compound; space group; theory; refractive index in the long-wavelength limit; optical permittivity ε_opt; 589 nm refractive index; static electronic birefringence; Δn(589 nm); threshold energy for direct absorption of 1 per micrometer [eV]
monoclinic Mg2MnSbO6; P2_1/m, No. 11; r2SCAN+U shifted to the HSE06 gap; 1.98; 3.92; 2.04; 0.128; 0.170; 3.05